First-principles data

Calculations on Zn4CdIn3Ga4 in I4mm with r²SCAN (remark: doubtful) yield an enthalpy of mixing ΔH_mix from the P4/nmm end members ZnInGa and ZnCdGa of 3.909 meV atom⁻¹.